Computed values

We ran vdW-DF-C09 on BaSrZrTiO6 [Pmm2] (-1.5% uniaxial strain along [001]) and found that its cell volume per atom is 13.3 Å^3/atom.

When Mg₃Zn₂CdS₃Se₃ [P31m] (-1.2% uniaxial deformation along [0001]) is calculated with DFT-PBEsol, the mean transverse strain ε_trans is 0.356 %.

When B2 PtAl [Pm-3m] (+1.5% biaxial strain in the (001) plane) is calculated with DFT-PBE (remark: without LO-TO splitting), the highest phonon wavenumber at q = 0 (without LO–TO splitting) is 211 cm⁻¹.

When Cs₂SiP₂ [Ibam] (-1% uniaxial deformation along [010]) is calculated with DFT-PBEsol, the calculated lowest direct band-gap energy E_dir is 1.556 eV.

When SiGe [Ama2] (+1% uniaxial strain along [010]) is calculated with DFT-PBEsol, the lattice parameter along the a axis is 3.921 Å, the lattice constant b is 11.21 Å, the c is 7.838 Å, the density is 3.881 g/cm^3, the average distance from each atom to its closest neighbor is 2.385 Å and the shortest center-to-vertex distance in the Si coordination polyhedron is 2.370 Å.

We ran DFT-PBEsol on Sc5InN6 [P4/mmm] and found that its incompressibility is 206 GPa.

We ran DFT-PBEsol on KLiO8I2 [R-3m] (at 7.5 GPa) and found that its cell volume per atom is 13.2 Å^3/atom.

We ran DFT-r2SCAN on ZnSnO₃ (zinc metastannate) [R32] and found that its cell volume per atom is 11.4 Å^3/atom.

We ran PBE+D3(BJ) on WPtS₄ [C2/m] (under an applied pressure of 3 GPa) and found that its calculated lowest direct band-gap energy E_dir is 0.406 eV.

We ran DFT-PBEsol on Si₈Ge₇C [F4̄3m] (biaxial ε∥ = +2%, (001) plane) and found that its cell volume per atom is 20.2 Å^3/atom.

When FeB-type TiSi [Pnma] is calculated with DFT-r2SCAN, the near-Fermi-level density of states (DOS, window half-width ≈ 0.2 eV) is 0.259 states/eV per atom.

When Mg₆Se₅Te [P3m1] is calculated with SevenNet-0 (machine-learned potential), the incompressibility is 43 GPa.